At the DFT (r2SCAN) level, intermetallic BaIrGa₆ (201) (P4/mmm) shows an E_vac − E_F of 3.45 eV.
Experimentally, V (Im-3m) has a work function of 4.12 eV (thermionic). According to DFT (r2SCAN), bcc vanadium (211) has an E_vac − E_F of 3.94 eV.
At the DFT (r2SCAN) level, B2 MnNi (210) (Pm3̄m) shows an E_vac − E_F of 4.19 eV.
At the DFT (r2SCAN) level, ZrCuGeSi (001) (P4/nmm) shows an E_vac − E_F of 4.30 eV.